Calculated properties

compound & symmetry & method & remark & result \\
\hline
CdZnSi2As4 & I-4 & HLE16 & doubtful & ε∞ (isotropic average) 10.22; directionally averaged long-wavelength refractive index 3.197 \\
tetragonal CuAgB2Se4 & No. 82 & DFT-PBEsol & - & ε∞ (isotropic average) 9.764; directionally averaged long-wavelength refractive index 3.125 \\
monoclinic Al5P4Sb & No. 8 & EV93 & doubtful & ε∞ (isotropic average) 8.276; directionally averaged long-wavelength refractive index 2.877 \\
rhombohedral WSe3O12 & No. 148 & EV93 & - & ε∞ (isotropic average) 6.981; directionally averaged long-wavelength refractive index 2.642 \\
Ga2SiO5 & Cmcm & DFT-PBEsol & - & ε∞ (isotropic average) 3.744; directionally averaged long-wavelength refractive index 1.935 \\
PbBiSbO6 & P312 & DFT-PBEsol & doubtful & ε∞ (isotropic average) 5.592; directionally averaged long-wavelength refractive index 2.365 \\
rhombohedral Sr2MgV2O8 & No. 166 & DFT-PBEsol & - & ε∞ (isotropic average) 3.984; directionally averaged long-wavelength refractive index 1.996; Δn (ne − no) 0.017 \\
Cs2I3BrF2 & I4mm & DFT-PBEsol & - & ε∞ (isotropic average) 3.560; directionally averaged long-wavelength refractive index 1.887 \\